formula  case  functional  remark  nuclear quadrupole coupling constant C_Q of ¹⁷O [MHz]  EFG asymmetry parameter η
a-InGaZnO₄  O atom (bonded to 1 In and 2 Ga; to 1 In, 2 Ga and 1 Zn without the defect; 2.96 Å from the defect) at an O vacancy (charge 0; the missing O was bonded to 1 In, 1 Ga and 1 Zn; nearest metals Zn at 1.7 Å, Ga at 1.7 Å, In at 2.5 Å, Ga at 2.6 Å and In at 2.9 Å)  r2SCAN  such values missed their lab check; a learned potential made the glass; includes a lasting rearrangement of the glass  3.81  0.65